With HSE06, we obtain for K replacing Ga in monoclinic Ga2O3 (charge -1, spin 1/2, on the Ga site with 6 O at a mean 2.00 Å, about C1 symmetry, nucleus: Ga with 6 O at 1.95 to 2.08 Å, 2.08 Å from the atom with the most spin) (remark: this charge is never the stable one) a ⁶⁹Ga quadrupolar coupling constant CQ of -19.1 MHz, an asymmetry parameter η of 0.86, a N↑ − N↓ in the atom's Voronoi cell of -0.005 electrons, a s-projected spin magnetization within the atom's PAW sphere of -0.002 electrons and a l = 1 component of the spin population in the atom's PAW sphere of -0.005 electrons.
Calculations on the complex formed by Cd replacing Ga and Mn replacing Ga in alpha-GaN (charge -1, spin 2, about Cs symmetry, nucleus: Ga with 4 N at 1.95 Å, 3.18 Å from the atom with the most spin, mean of 2 alike) with r²SCAN on HSE06 geometries (remark: the sign means little, as η is near 1) yield a ⁶⁹Ga quadrupolar coupling constant CQ of -1.66 MHz.